| crystal | symmetry | functional | remark | mixing enthalpy (reference states: Ir and Cu, both in space group Fm-3m) [meV per atom] |
|---|---|---|---|---|
| CuIr | P4/mmm, tetragonal | r²SCAN | doubtful: it includes the strain energy of another functional's geometry | 273.1 |